Calculated properties

Crystal, Space group, Functional, Remark, Result
HgGe2O5, P-1, r²SCAN, -, calculated band gap 1.48 eV
Rh-Ni-Al compound Rh3NiAl4, P4/mmm, HSE06, without LO-TO splitting, top optical phonon 426 cm-1
Zn3SnSeTe3, R3m, PBEsol, -, calculated band gap 0.00 eV
wurtz-stannite Ag2HgGeS4, Pmn21, HSE12s, -, calculated band gap 1.48 eV